Formula & Space group & Functional & Remark & Result \\
\hline
hexagonal Y$_{2}$TiPd$_{6}$ & P6/mmm, no. 191 & HSE06 & doubtful & magnetic moment 0.1 μB/atom \\
cubic CaPbY$_{4}$O$_{8}$ & F$\bar{4}$3m, no. 216 & PBEsol & - & second-order elastic constant C$_{44}$ 44.40 GPa; VRH Poisson's ratio 0.351; aggregate compressional wave velocity V$_{P}$ 5.615 km s⁻¹; v$_{t}$ (polycrystal) 2.687 km s⁻¹; θ$_{D}$ from elastic constants 357.2 K \\